First-principles data

When HfNbIn (space group I4mm) is calculated with rev-vdW-DF2, the DOS within ~0.2 eV of E<sub>F</sub> is 1.103 states/eV per atom and the mean carrier speed at the Fermi energy is 2.353 10⁵ m/s.
When CaRhSiN (space group P4/nmm) is calculated with MS-PBEl, the DOS within ~0.2 eV of E<sub>F</sub> is 0.143 states/eV per atom.
When Ti<sub>3</sub>Al<sub>5</sub> (space group Pmm2) is calculated with HSE06, the DOS within ~0.2 eV of E<sub>F</sub> is 0.603 states/eV per atom.
We ran MS0 on MgLaNi<sub>2</sub>P<sub>2</sub> (space group P-3m1) ((11-20) biaxial strain, ε = -0.5%) and found that its DOS within ~0.2 eV of E<sub>F</sub> is 0.427 states/eV per atom, its energy difference ΔE with respect to the unstrained lattice is 0.639 meV atom⁻¹ and its avg. in-plane stress (+ = tension) is -1.217 GPa.